{"compound": "(001)-oriented ε-Ti2N surface", "system": "6.0 Å film", "method": "GGA-PBE", "workfunction [eV]": 3.12}
{"compound": "RhPd", "system": "(110) film, about 8 Å thick ({100} on the underlying cubic axes)", "method": "GGA-PBE", "workfunction [eV]": 5.09}